{"formula": "tetragonal (P42/nmc) ZrO2 with Gd on 3.12% of the cation sites, Sc on 3.12% of the cation sites and compensating vacancies on 1.56% of the O sites", "case": "stress-free, one quasi-random Zr30GdScO63 cell", "xc": "LDA", "remark": "the same calculation in r2SCAN+rVV10 missed its lab check", "εr^S (static, mean)": 38.0, "smallest principal static relative permittivity, strain-clamped": 21.9, "intermediate principal static dielectric constant (strain-clamped)": 43.8, "largest principal low-frequency dielectric constant, clamped (fixed strain)": 48.3}